{"compound": "Ac1 O7 Rb2 Ta2", "space_group": "I4/mmm", "method": "r2SCAN meta-GGA", "ΔH_f [eV per atom]": -2.99}
{"compound": "TaMnIrPt", "space_group": "Pmmm", "method": "r2SCAN meta-GGA", "occupation n_5d per Ta atom": 3.9, "tantalum 5d band centre (filled states only, Fermi level at zero) [eV]": -3.57, "occupation n_3d per Mn atom": 5.7, "manganese 3d band centre (filled states only, Fermi level at zero) [eV]": -2.67, "occupation n_5d per Ir atom": 8.0, "iridium 5d band centre (filled states only, Fermi level at zero) [eV]": -3.51}
{"compound": "La(CN2)F", "space_group": "Cmcm", "method": "r2SCAN shifted to the HSE06 gap", "refractive index for 589 nm light polarised parallel to the a-axis": 1.85, "refractive index n_b at 589 nm": 2.32, "refractive index along the c axis at 589 nm": 1.95}
{"compound": "As2 Na3 O14 Sb3", "space_group": "P21/c", "method": "r2SCAN meta-GGA", "modulus of rigidity [GPa]": 57.9, "modulus of elasticity [GPa]": 144, "negative ratio of transverse to axial strain": 0.24, "density [g/cc]": 4.76, "bulk modulus −V(∂P/∂V) [GPa]": 92.2, "elastic anisotropy index Aᵁ": 0.96}
{"compound": "O6 Pd2 Zr1", "space_group": "P-31m", "method": "r2SCAN meta-GGA", "ΔE_hull [meV/atom]": 53, "cohesive energy (E_coh) [eV per atom]": 4.93, "density [g/cc]": 6.53}
{"compound": "Ni1 Si1 Ta4", "space_group": "I422", "method": "r2SCAN meta-GGA", "Ni–Si nearest-neighbor distance [Å]": 2.47, "Ta–Ni nearest-neighbor distance [Å]": 2.64}
{"compound": "Li1 Lu1 P2 S6", "space_group": "C2/c", "method": "r2SCAN+rVV10", "ΔE_hull [meV/atom]": 0.0, "cohesive energy (E_coh) [eV per atom]": 4.21, "density [g/cc]": 3.23}
{"compound": "Co1 Ni5 Zn6", "space_group": "Cmmm", "method": "r2SCAN meta-GGA", "occupation n_3d per Co atom": 8.1, "cobalt 3d band centre (filled states only, Fermi level at zero) [eV]": -1.89, "occupation n_3d per Ni atom": 9.1, "nickel 3d band centre (filled states only, Fermi level at zero) [eV]": -1.77, "occupation n_3d per Zn atom": 10, "zinc 3d band centre (filled states only, Fermi level at zero) [eV]": -7.39}
{"compound": "B6 Re1 Sc2", "space_group": "Pbam", "method": "r2SCAN meta-GGA", "volume-normalized absorption cross section of a small nanosphere in water (400–700 nm) [μm²/μm³]": 11, "volume-normalized absorption cross section of a small nanosphere in water (700–1350 nm) [μm²/μm³]": 5.2}
{"compound": "C19H13CoNO5", "space_group": "C2/c", "method": "r2SCAN+rVV10", "occupation n_2p per C atom": 2.6, "occupied C 2p band centre relative to the VBM [eV]": -5.99, "occupation n_2p per O atom": 4.7, "occupied O 2p band centre relative to the VBM [eV]": -4.63}
{"compound": "C7H7NO6Sr", "space_group": "P-1", "method": "r2SCAN+rVV10", "m_dh* [m₀]": 7.3, "valence-band effective DOS at 300 K [per cm³]": 5e+20, "splitting of the top two valence bands [eV]": 0.00}
{"compound": "Ca2 Pt2 Zn15", "space_group": "R-3m", "method": "r2SCAN meta-GGA", "Fermi-level density of states g(E_F) in the presence of SOC [per eV per atom]": 0.24, "binding energy per atom relative to free atoms (SOC included) [eV per atom]": 2.24}
{"compound": "copper(II) bromide", "space_group": "C2/m", "method": "r2SCAN+rVV10", "electron effective mass m* [m₀]": 1.30}
{"compound": "C8H8Ag2N6O11Zn", "space_group": "P-1", "method": "r2SCAN+rVV10", "electron effective mass at 3° from the normal to the bc plane [m₀]": 8.5, "electron effective mass m_e* (3° off the b-axis) [m₀]": 18}
{"compound": "Au1 Fe5 Pt4", "space_group": "P4/mmm", "method": "r2SCAN meta-GGA", "density of states at the Fermi energy [per eV per atom]": 0.63}
{"compound": "C13H8AuN3S2", "space_group": "C2", "method": "r2SCAN+rVV10", "avg. Bader vol. (Au) [Å³]": 19.9, "avg. Bader vol. (C) [Å³]": 10.8, "avg. Bader vol. (N) [Å³]": 17.3, "avg. Bader vol. (H) [Å³]": 6.0, "avg. Bader vol. (S) [Å³]": 28.4}
{"compound": "Li1 N1 Sn1 Sr1", "space_group": "I4mm", "method": "r2SCAN meta-GGA", "N quadrupolar coupling constant C_Q (absolute value) [MHz]": 2.38, "highest-frequency N NQR line [MHz]": 1.79}
{"compound": "K3 O6 Ru2", "space_group": "R3", "method": "r2SCAN meta-GGA", "net magnetization [μB/atom]": 0.00}
{"compound": "V4W3Ru2", "space_group": "P-3m1", "system": "99Ru Mössbauer spectrum", "method": "r2SCAN meta-GGA", "Ru isomer shift relative to Ru metal [mm/s]": 0.12, "eQV_zz(Ru) [mm/s]": -0.01}
{"compound": "Fe1 Ir1 Mg2 P2", "space_group": "Ibam", "method": "r2SCAN meta-GGA", "cell volume per atom [A^3/atom]": 15.0}
{"compound": "Ag3 Au2 Zn1", "space_group": "Cmmm", "method": "r2SCAN meta-GGA", "perceptual lightness L*": 92, "CIELAB red-green coordinate a*": 2, "CIELAB yellow-blue coordinate b*": 11, "colour coordinate C* (CIELAB)": 11}
{"compound": "TaRhPt", "space_group": "Imm2", "method": "r2SCAN meta-GGA", "Fermi-level density of states g(E_F) in the presence of SOC [per eV per atom]": 0.62, "binding energy per atom relative to free atoms (SOC included) [eV per atom]": 6.62}
{"compound": "C17H15NO4S", "space_group": "P-1", "method": "r2SCAN+rVV10", "electron effective mass m* [m₀]": 10.00}
{"compound": "gallium telluride", "space_group": "C2/m", "method": "r2SCAN+rVV10", "occupied Te 5p band centre relative to the VBM [eV]": -2.86}